oxygen in-diffusion at the Si/Ti-terminated C54-TiSi₂(131) surface (a < b < c convention, 1.4 O nm⁻², incorporation from the most stable surface site into the most stable subsurface site at depth ≤ 2.15 Å) was studied in RPBE + harmonic transition-state theory on rescaled rev-vdW-DF2 geometries and vibrations (remark: not checked against measurements), where its log₁₀ k (T = 200 °C, k in s⁻¹) equals -12.2, its log₁₀ k (T = 300 °C, k in s⁻¹) equals -7.8 and its log₁₀ k (T = 400 °C, k in s⁻¹) equals -4.7. monoclinic (P21/c) ZrO2 with Lu on 6.25% of the cation sites and compensating vacancies on 1.56% of the O sites (clamped to the polar phase's (001) plane at 0% biaxial strain, in its own lowest orientation, one quasi-random Zr30Lu2O63 cell) was studied in DFT (LDA) (remark: not checked against measurements), where its energy relative to the polar orthorhombic Pca2_1 film equals -29.6 meV per formula unit. Within HSE06 on r2SCAN geometries, an In atom (bonded to 6 O; to 7 O without the defect; 3.49 Å from the defect) at interstitial H (charge -1; as H on metal; nearest metals In at 1.9 Å, In at 2.0 Å, In at 2.7 Å, In at 2.9 Å and In at 3.5 Å) in amorphous oxide with a metal composition of In:Ga:Zn = 4:1:1 (remark: such values missed their lab check, which had only other elements; a learned potential made the glass; usually not the lowest form at this charge) is found to have a C_Q (e²qQ/h) of ¹¹⁵In of -249 MHz. An isolated [110] wire in vacuum, 1.21 nm in diameter, of tetragonal Ru₂Al₃ (space group I4/mmm) (periodic Al₂₂Ru₁₅ cell of 37 atoms, current parallel to the wire, at 300 K) was studied in RPBE on rescaled r2SCAN geometries (remark: not checked against measurements; functionals differ widely on its moments), where its ballistic Landauer conductance equals 5.30 G₀, its area-normalized ballistic conductance equals 0.349 ×10¹⁵ S/m², its specific ballistic conductance (G/A) divided by its bulk value equals 0.695, its relative conductivity σ/σ_bulk (constant-τ approximation, same τ for both) equals 0.313 and its majority-spin ballistic conductance fraction G_maj/(G_maj + G_min) equals 52 %. Within DFT-r2SCAN, platinum impurity atoms dissolved in hexagonal palladium silicide (space group P-62m) (rich limits from the elemental reference phases or the onset of spontaneous vacancy formation, neglecting secondary compound phases) (remark: not checked against measurements; this route is in doubt) is found to have a Q_int (equilibrium, Pd-rich, from the most stable site) of 2.08 eV and a Q_int (equilibrium, Si-rich, from the most stable site) of 2.97 eV. Se on O's site in bixbyite In2O3 (space group Ia-3) (net spin 0 μB at charge +4 and 1 μB at charge +3) was studied in DD-r2SCAN (remark: it has rearranged away from the named sites; one charge is never the lowest (negative U); such values missed their lab check), where its reorganization energy in charge state +4, from the optimized geometry of charge state +3 equals 2.18 eV, its Huang-Rhys parameter for charge state +4, from the relaxed geometry of charge state +3 equals 59, its effective vibrational energy ħΩ of the charge +4 state along the +4/+3 configuration coordinate equals 35 meV and its effective vibrational energy ħΩ of the charge +3 state along the +4/+3 configuration coordinate equals 23 meV. Within r2SCAN molecular dynamics, the recoil ejection of Mo from the surface of monolayer MoS₂ containing F_S substitutional defects at 2.9 nm⁻² (Mo kicked along the outward surface normal, bonded by 3 Mo-S and 3 Mo-F bonds, 1.51 Å beneath the topmost atom, 1.40 nm² supercell, T = 0 K) (remark: not checked against measurements; may be off, as the trajectory didn't conserve energy well; it probably has to squeeze past another atom) is found to have a recoil ejection threshold for Mo leaving as MoF₂ of 9.27 eV. AlCl3 adsorbed on Al-terminated RuAl(100) precovered with 2.5 Me-amd per nm² (1.61 nm² cell, Me-amd: N,N'-dimethylacetamidinate) was studied in RPBE//rev-vdW-DF2 (remark: the same calculation in rev-vdW-DF2 missed its lab check on clean surfaces; the layer rearranges into a higher form than its reference, and a lower one may exist), where its surface binding energy of the adsorbate, E_b (negative if bound) equals -0.47 eV.